Simulation summary

* MgHgZn3S5 (R3m): SevenNet-l3i5+D3(BJ) (machine-learned potential) formation energy from the elements -0.84 eV/atom
* barium iron tantalate (P4/mmm): PBE DOS within ~0.2 eV of E_F 0.238 states/eV per atom, spin polarization near E_F -55.85 %, largest local magnetic moment (spin contribution) 3.558 Bohr magnetons